First-principles data

crystal; symmetry; system; method; remark; result; observed
Ti2ZnO; Cmcm; (001) surface, 10.3 Å film; SevenNet-l3i5 (machine-learned potential); -; surface formation energy 0.83 J m⁻²; -
CrFrSe2; R-3m, No. 166; (11-20) slab, 5.8 Å slab; r2SCAN; -; magnetization M 0.75 Bohr magnetons per atom; -
B3Ga2N5; Cm, No. 8; neutral v_N defect (site 2 of 5), 30 atoms per supercell; r2SCAN; -; maximum host-atom displacement 0.292 Å; -
BeHgS2; Pmn21, No. 31; -; PET-OMat-S (machine-learned potential); -; average volume per atom 19.7 Å3/atom; -
GaIn4P4Sb; Imm2, No. 44; (0 1 0) slab, 6.3 Å slab; HISS+SOC; doubtful: it includes the strain energy of another functional's geometry; surface formation energy 0.74 J m⁻²; -
AlI4Na; I-4, No. 82; (1 0 0) slab, 17.8 Å slab; HSE06; -; E_vac − E_CBM 2.38 eV; -
GaIn5Se5Te; P3m1, No. 156; neutral Ga_In defect (site 4 of 5), supercell size: 36 atoms, reference: pure elements; HSE06+D3(BJ); doubtful: it includes the strain energy of another functional's geometry; E_form 0.04 eV; -
3R β-CCuNS; R3m, No. 160; Se_S defect, sublattice concentration 1/8; PBEsol; -; "calculated widest gap in the density of states around E_F 2.045 eV; calculated energy of the lowest unoccupied state relative to the highest occupied state 2.045 eV"; CCuNS (β, R3m): optical gap 3.6 eV (p-type, absorption edge at 345 nm, diffuse reflectance)
Ca3Cl4S2Sr; Pm, No. 6; -; PET-OMat-S+D3(BJ) (machine-learned potential); -; bulk elastic modulus 26 GPa; -
MnNi3; P63/mmc, No. 194; (0001) slab, 6.1 Å slab; AM05; -; largest local spin magnetic moment μ_spin 3.572 Bohr magnetons; -
FPrS; P4/nmm, No. 129; -; r2SCAN; -; calculated band-gap energy 0.87 eV; optical gap 2.6 eV (tetragonal, PbFCl type, diffuse reflectance)
Al2GaN3; I-4m2, No. 119; -; r2SCAN; -; "unit-cell edge length a 3.123 Å; unit-cell edge length c 13.21 Å"; -
GeHf6Sn2; P-62m, No. 189; (10-10) slab, 6.5 Å slab; r2SCAN; -; work function Φ 4.13 eV; -
AlW; -; film, in (001) orientation,, ≈12-Å-thick layer, film plane {100} in the underlying cubic frame, outermost Al exchanged for Si; optB88-vdW; -; work function Φ 4.52 eV; -
S7TaTeW3; P3m1, No. 156; neutral v_S defect (site 7 of 7), 36 atoms per supercell; rVV10; -; near-Fermi-level density of states (DOS, window half-width ≈ 0.4 eV) 0.182 states/eV per atom; -
Ga2Al3BSb2As4; Cm; -; PBEsol; -; calculated band-gap energy 0.00 eV; -